{"formula": "reaction Si2H6* → 2 SiH3* on Ni/Si-terminated NiSi(111) precovered with 1.9 (EtCp) per nm²", "case": "surface cell area 1.54 nm²", "xc": "r2SCAN+rVV10//rev-vdW-DF2", "remark": "the same calculation in rev-vdW-DF2 missed its lab check on clean surfaces' barriers; the barrier may be far too high, as the top wasn't joined to the reactant; any barrier to entering the layer is left out; no saddle, as the path falls straight to the products", "barrier along the proposed path, relative to the gas-phase reactant [eV]": -0.20}
{"formula": "*Si3H8 decomposition to *SiH3SiH2 + *SiH3 over the Si-terminated (110) facet of Mo3Si already covered by 5.9 I adatoms per nm²", "case": "surface cell area 1.35 nm²", "xc": "RPBE//rev-vdW-DF2", "remark": "the layer rearranges into a higher form than its reference, and a lower one may exist; no saddle, and the path may rise further", "barrier along the proposed path, relative to the gas-phase reactant [eV]": 3.00}
{"formula": "elementary step RhCl(CO)2* → Rh(CO)2* + Cl* on RhAl(110) (Al/Rh termination, CH3 precoverage 5.9 nm⁻²)", "case": "surface cell area 1.01 nm²", "xc": "RPBE//rev-vdW-DF2", "remark": "any barrier to entering the layer is left out; no saddle, as the path falls straight to the products", "barrier along the proposed path, relative to the gas-phase reactant [eV]": -0.69}
{"formula": "dissociation of adsorbed Si2Cl6 into adsorbed SiCl2SiCl3 and Cl on Mo-covered, Si-terminated tetragonal MoSi2(112) (19.4 Mo nm⁻²)", "case": "surface cell area 1.24 nm²", "xc": "r2SCAN+rVV10//rev-vdW-DF2", "remark": "the same calculation in rev-vdW-DF2 missed its lab check on clean surfaces' barriers; no saddle, as the path falls straight to the products; a reactant or product has no intact minimum; further bonds break past the saddle", "barrier along the proposed path, relative to the gas-phase reactant [eV]": -1.97}